At the HSE03 level, In2B2PAs3 (Cm, No. 8) (ε_biax = +0.75% in the (010) plane) shows a calculated band gap of 0.27 eV.
According to vdW-DF-cx, Pd5In (Cmmm, No. 65) (under +2.4% shear between [010] and [100]) has a density of states within about 0.2 eV of the Fermi energy of 0.897 states/eV per atom.
At the HSE06+D3 level, Hf2TiS4Se2 (Cm, No. 8) (ε_biax = +1% in the (001) plane) shows a calculated band gap of 1.12 eV.
At the DFT-PBEsol level, ScPd6Te (P4/mmm, No. 123) (remark: without LO-TO splitting) shows a highest Γ-point phonon frequency of 225 cm-1.
According to r2SCAN+D3(BJ), ordered PtS0.2Se0.8Te (P3m1, No. 156) ((0001) plane strained biaxially by +1%, remaining dimensions unchanged) has a density of states within about 0.4 eV of the Fermi energy of 0.343 states/eV per atom, an E_strained − E_unstrained of 3.115 meV per atom and a mean in-plane stress σ_∥ (positive = tensile) of 2.250 GPa.
At the PET-OMat-S (machine-learned potential) level, SrPb2Te3 (Immm, No. 71) shows a ΔE_f of -0.85 eV atom⁻¹.
According to DFT-PBEsol, LiAg2F4 (Fd-3m, No. 227) has an atomic volume of 13.6 Å3/atom.
According to PET-OMat-S (machine-learned potential), V2MoNi (P4/mmm, No. 123) (remark: without LO-TO splitting) has a highest Γ-point phonon frequency of 282 cm-1.
At the PET-OMAD-S (machine-learned potential) level, Ag8Si (I4/mmm, No. 139) shows a polycrystalline shear modulus in the Voigt-Reuss-Hill approximation of 31.90 GPa, a VRH-averaged elastic modulus E of 87.59 GPa, a single-crystal elastic constant C11 of 169.5 GPa, a single-crystal elastic constant C12 of 73.42 GPa, a single-crystal elastic constant C13 of 101.2 GPa and a single-crystal elastic constant C33 of 141.6 GPa.
At the SevenNet-0 (machine-learned potential) level, YAu3B2 (P6/mmm, No. 191) shows an atomic volume of 16.2 Å3/atom.
According to DFT-r2SCAN, MgCs2SiTeSe3 (Cm, No. 8) has an atomic volume of 33.9 Å3/atom.
According to rSCAN, Ba2NiF6 (P-3m1, No. 164) has a magnetic moment of 0.22 μ_B/atom.
At the mBEEF level, LuAgS2 (I41md) (at 6 GPa) shows a hole effective mass (harmonic mean over directions) of 0.475 m₀.
At the DFT-HSE06 level, InS (Pnnm) (-3% uniaxial strain along [100]) shows a longest center-to-vertex distance in the In coordination polyhedron of 2.798 Å and an average lateral strain of 0.493 %.
At the DFT-r2SCAN level, Y6AsS4 (Cmcm, No. 63) (lattice parameters set to Sc6AsS4 values) shows a density of states within about 0.4 eV of the Fermi energy of 0.471 states/eV per atom.
At the r2SCAN+rVV10 level, Ag5Ni3 (P2/m, No. 10) shows a density of states within about 0.2 eV of the Fermi energy of 0.671 states/eV per atom.
At the rev-vdW-DF2 level, Mo3ReS6Te2 (Imm2) shows a ΔE_f of -0.69 eV atom⁻¹.
According to HSE06+D3(BJ), C6H18N8O6Se2 (P-1, No. 2) has a calculated band gap of 3.80 eV.
According to DFT-PBEsol, Ca2Pt (Fm-3m) has a ρ of 5.618 g/cm^3, a mean nearest-neighbour distance of 2.978 Å, an a-axis lattice constant of 6.878 Å and an average distance from the Ca site to its 3 nearest neighbors of 2.978 Å.
At the BEEF-vdW level, Sc5Bi4S (I4/mmm, No. 139) shows a density of states within about 0.2 eV of the Fermi energy of 0.336 states/eV per atom.
According to PBEsol+SOC, MnNi2Pd2Cu3 (P4mm, No. 99) has a density of states within about 0.2 eV of the Fermi energy of 0.886 states/eV per atom, a maximum local spin moment of 3.311 Bohr magnetons and a maximum absolute local orbital moment of 0.015 Bohr magnetons.
At the DFT-r2SCAN level, AgFe2SbTe4 (Aem2, No. 39) ((001) plane strained biaxially by +2.4%, remaining dimensions unchanged) (remark: doubtful: it relaxed to a cell whose proportions differ from the given one's by over 8%) shows a magnetic moment of 0.00 μ_B/atom.
According to DFT-r2SCAN, ordered Hf0.5Ti0.5NiSi (R3m, No. 160) (ε_biax = -1.5% in the (0001) plane) has an atomic volume of 14.7 Å3/atom.
At the MS0 level, Nb2Rh2AlSb (I-42d, No. 122) (lattice parameters set to Nb2Rh2InSb values) shows a calculated band gap of 0.39 eV.
According to DFT-r2SCAN, TiPt2Al4 (R-3m, No. 166) (ε_biax = +0.75% in the (11-20) plane) has a density of states within about 0.2 eV of the Fermi energy of 0.462 states/eV per atom, a spin polarization ratio near the Fermi energy of 59.03 %, a maximum local spin moment of 0.732 Bohr magnetons, an E_strained − E_unstrained of 0.872 meV per atom and a mean in-plane stress σ_∥ (positive = tensile) of 1.688 GPa.
At the DFT-PBEsol level, AgIn4AlSe8 (P-42m, No. 111) (remark: without LO-TO splitting) shows a highest Γ-point phonon frequency of 355 cm-1.
According to vdW-DF3-opt2, TaTi2SiC4 (P3m1) has an atomic volume of 12.7 Å3/atom.
At the AM05 level, CoPt6Sn (P4/mmm, No. 123) shows a ΔE_f of -0.18 eV atom⁻¹.
According to DFT-r2SCAN, ZrFeRhGa (F-43m, No. 216) has a Poisson's ratio (Voigt–Reuss–Hill average) of 0.280, a polycrystalline longitudinal elastic wave velocity v_l of 5.999 km s⁻¹, an isotropic aggregate V_S of 3.314 km s⁻¹ and a Debye temperature derived from elastic moduli of 450.2 K.
At the DFT-PBEsol level, Y3FeIn5 (P-62m, No. 189) (remark: not the ground state) shows a ρ of 7.206 g/cm^3, a mean nearest-neighbour distance of 2.862 Å, an a-axis lattice constant of 7.429 Å, a lattice constant c of 4.323 Å and an average distance from the Fe site to its 9 nearest neighbors of 2.838 Å.
At the PET-OMat-S (machine-learned potential) level, FeAg8 (I4/mmm, No. 139) shows a frequency of the lowest Γ-point optical mode (negative values denote imaginary frequencies) of 79.08 cm-1.
According to DFT (LDA), iron monosilicide (Pm-3m, No. 221) (uniaxial ε_[001] = -1.5%, ε_⊥ = 0) (remark: doubtful) has an average Fermi velocity of 1.816 10⁵ m/s.